Calculated properties

When the (100) surface of rock-salt SrS (Fm-3m) is calculated with r2SCAN+rVV10, the surface energy per unit area is 0.57 J/m^2.
We ran r2SCAN+rVV10 on the (111) surface plane of Sn2Te3 (P4/nmm) (remark: perhaps lowered by a distortion) and found that its surface energy per unit area is 0.35 J/m^2.
When the (010) surface plane of PbRhTe (P21/c) is calculated with DFT-r2SCAN, the surface energy per unit area is 0.78 J/m^2.
We ran DFT-r2SCAN on the (201) surface of SrCaTi2O6 (Pmc21) and found that its surface energy per unit area is 1.28 J/m^2.
We ran DFT-r2SCAN on the (150) surface plane of ErNiSn4 (Cmmm) (spin polarisation off) and found that its surface energy per unit area is 0.75 J/m^2.
We ran DFT-r2SCAN on the (01-15) surface plane of HfNb2C2 (R-3m) and found that its surface energy per unit area is 2.20 J/m^2.
When the (001) surface plane of Ag5Au5Zn2 (C2/m) is calculated with DFT-r2SCAN, the surface energy per unit area is 1.02 J/m^2.
When the (11-20) surface of W5N6 (P63/mcm) is calculated with DFT-r2SCAN, the surface energy per unit area is 2.80 J/m^2.
When the (21-30) surface plane of ScCu3Al2 (P63/mmc) is calculated with DFT-r2SCAN, the surface energy per unit area is 1.66 J/m^2.
When the (112) surface of La4BiTe7 (P-4m2) is calculated with r2SCAN+rVV10, the surface energy per unit area is 0.58 J/m^2.
When the (101) surface plane of La6ZnSi2 (Ama2) is calculated with DFT-r2SCAN, the surface energy per unit area is 0.84 J/m^2.
When the (0001) surface of DyBrF2 (R-3m) is calculated with r2SCAN+rVV10, the surface energy per unit area is 0.11 J/m^2.
When the (11-1) surface plane of ZnZrNb2O8 (P2) is calculated with r2SCAN+rVV10, the surface energy per unit area is 1.26 J/m^2.
We ran r2SCAN+rVV10 on the (110) surface plane of HfZn2Ga (P4/mmm) and found that its surface energy per unit area is 2.05 J/m^2.
When the (110) surface plane of ordered ZnTe0.125Se0.875 (F-43m) is calculated with DFT-r2SCAN, the surface energy per unit area is 0.39 J/m^2.
When the (001) surface plane of SrCaYRuO6 (Pc) is calculated with DFT-r2SCAN, the surface energy per unit area is 1.19 J/m^2.
We ran DFT-r2SCAN on the (20-1) surface plane of Sr3PtZn3 (C2/m) and found that its surface energy per unit area is 0.41 J/m^2.
When the (20-1) surface plane of Sb2AsS2 (C2/m) is calculated with r2SCAN+D4, the surface energy per unit area is 0.24 J/m^2.
When the (130) surface plane of La11Mg9Co4 (Cmmm) is calculated with DFT-r2SCAN, the surface energy per unit area is 0.81 J/m^2.
We ran DFT-PBEsol on the (131) surface plane of Ti4SiN2 (Cmcm) and found that its surface energy per unit area is 2.17 J/m^2.
We ran DFT-r2SCAN on the (01-12) surface plane of Pt3S2 (R32) and found that its surface energy per unit area is 0.18 J/m^2.
When the (110) surface plane of In4GeS4 (Pa-3) is calculated with DFT-r2SCAN, the surface energy per unit area is 0.66 J/m^2.
When the (100) surface plane of rock salt manganese(II) oxide (Fm-3m) is calculated with r2SCAN+U, the surface energy per unit area is 0.80 J/m^2.
When the (100) surface of MgAs2 (I4122) is calculated with DFT-r2SCAN, the surface energy per unit area is 0.69 J/m^2.